DFT results

compound & symmetry & method & remark & onset of direct absorption at 1 per μm [eV] & theoretical onset above band gap [eV] & onset of direct absorption at 10 per μm [eV] & direct absorption at 589 nm [per μm] & efficiency of an ideal solar cell 0.5 μm thick by direct absorption [%] \\
\hline
NiO2 (nickel dioxide) & P63/mmc, hexagonal & r²SCAN+U+rVV10 shifted to the HSE06 gap & - & 2.87 & 0.16 & 3.14 & 0.00 & 5.6 \\
C13H16FN5O2S2 & P-1 & r²SCAN+rVV10 shifted to the HSE06 gap & - & 4.15 & 0.00 & 4.16 & 0.00 & 0.0 \\
C12H13N5O5 & P21, monoclinic & r²SCAN+rVV10 shifted to the HSE06 gap & - & 4.05 & 0.12 & 4.27 & 0.00 & 0.0 \\
Zr4O5N2 & P1, triclinic & r²SCAN shifted to the HSE06 gap & - & 3.96 & 0.55 & 4.33 & 0.00 & 0.1 \\
BaCoF5 & P212121, orthorhombic & r²SCAN+U shifted to the HSE06 gap & - & 4.37 & 0.09 & 5.22 & 0.00 & 0.0 \\
LiTlGa2Cl8 & R-3 & r²SCAN shifted to the HSE06 gap + SOC & - & 5.96 & 0.03 & 5.96 & 0.00 & 0.0 \\
CsMgScI6 & P312, trigonal & r²SCAN shifted to the HSE06 gap + SOC & - & 3.25 & 0.07 & 3.50 & 0.00 & 2.5 \\
RbNa2AsS4 & I-42m, tetragonal & r²SCAN+rVV10 shifted to the HSE06 gap & - & 3.83 & 0.62 & 4.34 & 0.00 & 0.6 \\
CsBa2Cr2F11 & I4/mmm, tetragonal & r²SCAN+U shifted to the HSE06 gap & - & 6.88 & 0.99 & 6.91 & 0.00 & 0.0 \\
C14H9ClN4O2 & P21, monoclinic & r²SCAN+rVV10 shifted to the HSE06 gap & - & 3.32 & 0.30 & 4.21 & 0.00 & 1.8 \\
KMgPuBr6 & P-31c & r²SCAN+rVV10 shifted to the HSE06 gap & - & 5.32 & 1.92 & 5.92 & 0.00 & 0.2 \\
Mg2SnTa2O8 & C2/c, monoclinic & r²SCAN shifted to the HSE06 gap & - & 4.12 & 0.13 & 4.19 & 0.00 & 0.0 \\
LiLaS2 & P21/c & r²SCAN shifted to the HSE06 gap & - & 3.44 & 0.64 & 3.96 & 0.00 & 1.3 \\
Na3Ac2BiS6 & C2/m, monoclinic & r²SCAN shifted to the HSE06 gap + SOC & - & 3.01 & 0.11 & 3.07 & 0.00 & 4.3 \\
Mg4MnSe5 & I-4, tetragonal & r²SCAN+rVV10 shifted to the HSE06 gap & - & 3.43 & 0.08 & 4.57 & 0.00 & 1.6 \\
Ca2BiTaO6 & Cmc21, orthorhombic & r²SCAN shifted to the HSE06 gap & - & 4.92 & 0.58 & 5.46 & 0.00 & 0.0 \\
LiSr2Nb3O10 & C2 & r²SCAN shifted to the HSE06 gap & - & 3.99 & 1.03 & 4.51 & 0.00 & 0.0 \\
LiTlCl4 & C2/m, monoclinic & r²SCAN+rVV10 shifted to the HSE06 gap & - & 3.39 & 0.14 & 3.98 & 0.00 & 1.7 \\
K3Tl3VBr8 & R-3m, rhombohedral & r²SCAN+U+rVV10 shifted to the HSE06 gap & - & 4.66 & 1.13 & 5.53 & 0.00 & 0.2 \\
TlV(SO4)2 & R-3, rhombohedral & r²SCAN+U shifted to the HSE06 gap & - & 3.51 & 0.18 & 5.08 & 0.00 & 0.8 \\
orthorhombic cesium aluminum hydride & - & r²SCAN shifted to the HSE06 gap & - & 6.25 & 0.04 & 6.34 & 0.00 & 0.0 \\
SmHoO2Se & P21/m, monoclinic & r²SCAN shifted to the HSE06 gap & 4f levels left out & 3.86 & 0.29 & 4.47 & 0.00 & 0.2 \\
BiScO3 & Pcca & r²SCAN shifted to the HSE06 gap & - & 4.30 & 0.87 & 4.69 & 0.00 & 0.1 \\
ordered K0.5Na0.5InBr2 & P2/m, monoclinic & r²SCAN+rVV10 shifted to the HSE06 gap & - & 3.34 & 0.34 & 3.87 & 0.00 & 2.2 \\
ZnMnGeO4 & Pnma & r²SCAN+U shifted to the HSE06 gap & - & 3.44 & 0.64 & 5.19 & 0.00 & 2.3 \\
RbEuO2 & R-3m & r²SCAN shifted to the HSE06 gap & - & 3.63 & 0.45 & 3.87 & 0.00 & 0.6 \\
YAsO3 & R-3 & r²SCAN+rVV10 shifted to the HSE06 gap & - & 5.71 & 0.08 & 5.77 & 0.00 & 0.0 \\
AgFeSi2O6 & C2/c & r²SCAN+U shifted to the HSE06 gap & - & 3.35 & 0.03 & 3.47 & 0.00 & 1.9 \\
Cs2TlMgCl5 & Immm, orthorhombic & r²SCAN+rVV10 shifted to the HSE06 gap & - & 5.44 & 0.11 & 6.03 & 0.00 & 0.0 \\
C9H27Ge4 & R-3, rhombohedral & r²SCAN+rVV10 shifted to the HSE06 gap & - & 5.17 & 0.04 & 5.46 & 0.00 & 0.0 \\
Zn3BeS4 & R3m, rhombohedral & r²SCAN shifted to the HSE06 gap & - & 3.88 & 0.05 & 4.99 & 0.00 & 0.1 \\
SrMg2NiF8 & Cmmm, orthorhombic & r²SCAN+U shifted to the HSE06 gap & - & 6.98 & 0.48 & 8.32 & 0.00 & 0.0 \\